First-principles data

Q: What does DFT-r2SCAN give for C on Si's site next to interstitial K in alpha-quartz SiO2 in P3221 (charge 0, C1 symmetry, local vibrational mode: the 2nd highest of 3, in a phonon gap)?
A: The fraction of the mode's kinetic energy localized on the defect's C atom is 0.44, the modal KE fraction (O neighbour, 1.39 Å from defect C) is 0.14, the fraction of the mode's kinetic energy on a nearby O atom is 0.09, the modal KE fraction (O neighbour, 1.38 Å from defect C) is 0.08 and the vibration angle of the defect's C atom with respect to the c-axis is 28 deg.

Task: estimate the DFT-r2SCAN result for the silicon-scandium pair (SiHf–ScHf) in monoclinic HfO2 (charge -1, C1 symmetry, local vibrational mode: the highest of 2, mainly a stretch of O-Si).
Answer: modal KE fraction (O neighbour, 1.63 Å from defect Si) 0.74, fraction of the mode's kinetic energy localized on the defect's Si atom 0.18 and modal KE fraction (O neighbour, 1.70 Å from defect Si) 0.03